Calculations on AlH(CH3)F on Al-terminated Al3Ta(110) with RPBE//rev-vdW-DF2 (remark: the same calculation in rev-vdW-DF2 missed its lab check on binding energies) yield a harmonic-oscillator adsorption free energy at 10 Pa, 200 °C of -0.07 eV, a harmonic-oscillator adsorption free energy at 10 Pa, 300 °C of 0.21 eV and a harmonic-oscillator adsorption free energy at 10 Pa, 400 °C of 0.48 eV. With r2SCAN+rVV10, we obtain for the reaction Si-O + H2O → Si-OH + H-O of one molecule with one Si-O bond in amorphous silicon oxycarbide with 9% C and no H (modelled as Si42C10O64) (at one 1.63 Å bond picked as typical, with the attacked Si bonded to 4 O, and the leaving O to 2 Si at an angle of 134° to the bond, in the product) (remark: the glass is a bond-switching model; the attacked bond doesn't fully break) a r(Si_attacked–O_leaving) of 2.06 angstrom, a Si–O_mol distance at the attacked Si of 1.66 angstrom, an O(molecule)–H(transferred) distance of 2.44 angstrom and a leaving O–transferred H separation of 0.98 angstrom. With r2SCAN + harmonic transition-state theory, we obtain for near-interface Si dangling bond (back bonds: 2 Si, 1 O) in a HfO2/SiO2/Si(001) stack (0.5 Å into the Si from interface 4, the lower (001) face of Si against SiO2, total charge -1, reaction: Si-H + H in a bond of the channel → bare Si + H2) (remark: one path at one site in one model; the bonds that change differ from those named; the products have a lower arrangement; only H's modes are counted; no tunnelling; the same calculation in HSE06 missed its lab check) a reverse-rate isotope ratio, H over D, at T = 125 °C of 3.3 and a reverse-rate isotope ratio, H over D, at T = 400 °C of 2.5. Calculations on the iron–hydrogen complex (Fe_i–H_i) in silicon (Si) (charge 0, spin 3/2, about Cs symmetry, nucleus: Si with 4 Si at 2.36 to 2.39 Å and 1 Fe at 2.88 Å, 2.88 Å from the atom with the most spin, mean of 2 alike) with HSE (remark: the isotropic part lacks core polarization) yield a weakest principal silicon-29 hyperfine coupling of -7.96 MHz, a ²⁹Si principal hyperfine coupling constant (intermediate in magnitude) of -8.60 MHz and a largest-magnitude principal value of the ²⁹Si hyperfine tensor of -9.78 MHz. With GGA-PBEsol, we obtain for wurtzite Al0.75Sc0.25N with Ga on 16.7% of the cation sites ((0001) film at +3% biaxial strain, one quasi-random Al28Sc12Ga8N48 cell) (remark: the same calculation in r2SCAN+rVV10 missed its lab check) an ion-clamped dielectric constant perpendicular to c of 5.50 and an out-of-plane optical dielectric constant (parallel to c) of 5.80. With r²SCAN, we obtain for Al3Pd5 (Pbam) (r2SCAN-optimized geometry with lattice parameters c < a < b) a Sharvin conductance per unit area through the (111) plane of 0.439 ×10¹⁵ S/m². Calculations on a layer of surface-bound O atoms on (021)-oriented ZrSi2 with silicon termination (unit cell with c < a < b) (simulation cell of 0.92 nm² in the surface plane) with rev-vdW-DF2 (remark: the surface itself rearranges; may be far too high, as forms that rebuild the surface were set aside) yield a work function Φ at 15.3 nm⁻² of 5.46 eV, a mean Bader charge per adsorbate at 15.3 per nm² of -1.51 e, a work function Φ at 17.5 nm⁻² of 5.33 eV and a mean Bader charge per adsorbate at 17.5 per nm² of -1.52 e. Calculations on the initial uptake of tricarbonyl(trimethylenemethane)ruthenium after the inhibitor pyridine (100 Pa; a layer with a one-molecule gap in each cell wherever it stays) on clean molybdenum (110) versus OH-terminated amorphous SiO2 (4.1 OH/nm²) (gas-phase precursor at a pressure of 10 Pa) with transition-state theory on r2SCAN+rVV10 (no better than guessing on published processes) (remark: this method missed its lab check on sticking probabilities; first steps on ideal surfaces, not a film's selectivity; one patch of a glass that a learned potential made; the reference surface relaxed to a lower form; the slab has a lower form; this approach missed its lab check on selectivity; uptake on Mo(110) is rough) yield a log10 of the relative uptake rate on Mo(110) versus SiO2 at 150 °C of -4.5.